1. KMoCl4 (space group Cmc21): r2SCAN+U+rVV10 site magnetic moment (max.) 2.06 μ_B, saturation magnetic polarisation J_s 0.00 T, FM stabilisation energy against the most favourable competing order -12.7 meV per magnetic atom
2. UNi2Si3 (space group I4/mmm): r2SCAN meta-GGA density 8.07 g/cc, energy relative to competing phases 43 meV/atom, cohesive energy (E_coh) 5.36 eV atom⁻¹, electronic density of states at the Fermi level N(E_F) 0.55 per eV per atom